Calculated properties

Task: estimate the r²SCAN+rVV10 result for NbTl3Se4 in I-43m, cubic (anion: Se).
Answer: hydrolysis energy (forming H2Se) 0.02 eV per H₂O